dissociation of adsorbed CN into C and N adatoms on Mo(321) with 9.0 preadsorbed C atoms per nm², 1.11 nm² surface supercell | rev-vdW-DF2 (remark: the surface itself rearranges; the search may have missed a lower arrangement of the layer; may include a further rebuilding of the surface) | C-N separation at the saddle point for the dissociating bond: 1.85 Å | abs(ν_imag) at the TS, rigid slab: 542 cm-1 | q_Bader(ads) at the TS: -1.82 e | ZPE correction to Ea,fwd: -0.05 eV
elementary step CH2NH* → CH2* + NH* on CoSi2(110) with mixed Co/Si termination | rev-vdW-DF2 | C-N separation at the saddle point for the dissociating bond: 2.09 Å | abs(ν_imag) at the TS, rigid slab: 337 cm-1 | q_Bader(ads) at the TS: -1.53 e | ZPE correction to Ea,fwd: -0.08 eV
CH3NC(CH3)NCH2(ads) → CH3NC(CH3)N(ads) + CH2(ads) on ScSi(010) (Sc/Si termination, cell axes c < a < b) | rev-vdW-DF2 | C-N separation at the saddle point for the dissociating bond: 2.28 Å | abs(ν_imag) at the TS, rigid slab: 314 cm-1 | q_Bader(ads) at the TS: -1.64 e | ZPE correction to Ea,fwd: -0.11 eV